Simulation summary

We ran r2SCAN meta-GGA on Y2(SeO3)3 (P-1) and found that its ε∞ is 3.31, its ionic part of the relative permittivity is 5.21, its optical index n is 1.82, its optical birefringence is 0.138, its sub-gap reflectivity R is 0.085 and its electronic polarisability is 22.3 Å³ per formula unit. We ran HSE06 hybrid DFT on RbCuO2 (Cmcm) and found that its ε∞ is 3.41, its optical index n is 1.85, its optical birefringence is 0.830, its sub-gap reflectivity R is 0.089 and its electronic polarisability is 8.27 Å³ per formula unit. When CuFeO(PO4) (Pnma) is calculated with r2SCAN+U and HSE06, the total (electronic + ionic) dielectric constant is 10.7. We ran r2SCAN meta-GGA on VCoB3 (Cmcm) and found that its F_vib(50 K) is 93 meV per atom, its F_vib(100 K) is 93 meV per atom, its F_vib(200 K) is 89 meV per atom, its F_vib(298 K) is 80 meV per atom, its F_vib(600 K) is 21 meV per atom and its F_vib(1000 K) is -109 meV per atom. We ran r2SCAN and HSE06 on LiCu2O2 (Pnma) and found that its frequency ω of the strongest infrared-active mode is 430 cm^-1, its integrated IR intensity (strongest peak) is 741 km/mol, its total infrared intensity is 2270 km/mol and its highest polar longitudinal optical phonon frequency is 654 cm^-1. When Sr3PtO6 (R-3) is calculated with r2SCAN meta-GGA, the DOS at EF with SOC is 0.30 per eV per atom. When Y2GeO5 (C2/c) is calculated with r2SCAN meta-GGA, the electron Fröhlich parameter αe is 2.10, the Eb (electron polaron) is 138 meV, the effective mass of the electron polaron is 0.72 m0 and the average longitudinal optical (LO) phonon energy is 64 meV. We ran r2SCAN+SOC on holes in Ga2SnO4 (Ama2) and found that its S at carrier concentration 1e+18 cm⁻³ and T = 900 K is 817 μV/K, its S at carrier concentration 1e+19 cm⁻³ and T = 900 K is 619 μV/K, its S at carrier concentration 1e+20 cm⁻³ and T = 900 K is 420 μV/K and its S at carrier concentration 1e+21 cm⁻³ and T = 900 K is 222 μV/K. When electrons in ZrOTe (P4/nmm) is calculated with HSE06+SOC, the S at carrier concentration 1e+18 cm⁻³ and T = 900 K is -430 μV/K, the S at carrier concentration 1e+19 cm⁻³ and T = 900 K is -590 μV/K, the S at carrier concentration 1e+20 cm⁻³ and T = 900 K is -399 μV/K and the S at carrier concentration 1e+21 cm⁻³ and T = 900 K is -210 μV/K. We ran r2SCAN+SOC on holes in Li4(OH)3Cl (P2_1/m) (remark: The holes are so heavy that they may hop rather than move in bands, which the calculation assumes) and found that its largest ratio of power factor to scattering time at 300 K is 6.9 ×10¹⁰ W/(m K² s), its largest ratio of power factor to scattering time at 600 K is 9.6 ×10¹⁰ W/(m K² s) and its largest ratio of power factor to scattering time at 900 K is 9.9 ×10¹⁰ W/(m K² s). When holes in AgHgSbSe2 (P21/m) is calculated with r2SCAN+SOC (remark: The undoped crystal's own electrons and holes change the coefficient by 10 μV/K or more up to 10¹⁸ per cm³ at 300 K, up to 10¹⁹ at 600 K and up to 10²⁰ at 900 K, and the second set's often at heavier doping and lower temperature too. Those values, of which some even have their sign reversed, hang on the gap, and on giving electrons and holes the same relaxation time. r2SCAN usually makes a gap too narrow. HSE06 gives these bands a gap of 0.33 eV), the highest power factor normalised by the relaxation time at 300 K with a Seebeck coefficient of magnitude no less than 100 microvolts per K is 8.7 ×10¹⁰ W/(m K² s) and the highest power factor normalised by the relaxation time at 600 K with a Seebeck coefficient of magnitude no less than 100 microvolts per K is 37 ×10¹⁰ W/(m K² s). When mobile electrons in Ba7Pd(BO3)6 (R-3) is calculated with r2SCAN+SOC (remark: The electrons are so heavy that they may hop rather than move in bands, which the calculation assumes), the S at carrier concentration 1e+18 cm⁻³ and T = 900 K is -774 μV/K, the S at carrier concentration 1e+19 cm⁻³ and T = 900 K is -584 μV/K, the S at carrier concentration 1e+20 cm⁻³ and T = 900 K is -385 μV/K and the S at carrier concentration 1e+21 cm⁻³ and T = 900 K is -177 μV/K. When Ti6O (P-31c) is calculated with r2SCAN meta-GGA, the transition temperature Tc calculated with μ* set to 0.10 is 1.7 K and the transition temperature Tc calculated with μ* set to 0.16 is 0.43 K. We ran r2SCAN meta-GGA on Li2CeP2 (P-3m1) (remark: without LO-TO splitting) and found that its ω_max(Γ) is 364 cm^-1. When CsGaS2-mC16 (C2/c) (300 K) is calculated with r2SCAN+rVV10, the a-axis phonon thermal conductivity κph is 1.2 W/mK, the κL along b is 0.67 W/mK and the lattice part of the thermal conductivity along c is 3.8 W/mK. We ran r2SCAN meta-GGA on ScPd2Ga (Fm-3m) and found that its centre wavenumber of the strongest Raman band is 95 cm^-1.